Computed values

Crystal	Space group	Case	Functional	Remark	Result
Sn2PtSe3S3	P1	-	r²SCAN+rVV10	-	formation energy -0.53 eV per atom
Li3Nb2BiO9	P-3m1	-	HSE06 hybrid DFT	-	formation energy -1.97 eV per atom
ordered Ba0.25Sr0.75S	Cmmm	-	r²SCAN+D4	-	hole mass (harmonic mean over directions) 0.583 m_e
antiperovskite Sr3SnO	Pm-3m	+0.8% uniaxial strain along [001]	DFT (PBEsol)	-	volume 26.5 Å³ per atom
RbBaAs	P4/nmm	-	DFT (PBEsol)	-	bulk modulus 18 GPa
Hg3Zn3SeTe5	P3m1	-	HSE06 hybrid DFT	-	computed smallest direct gap 0.434 eV
CrZrCN	R3m	-	HSE06 hybrid DFT	not the ground state; without LO-TO splitting	highest zone-center phonon 673 cm⁻¹
tungsten(III) fluoride	C2/m	+1.6% biaxial strain in the (001) plane	HISS	-	computed smallest direct gap 1.313 eV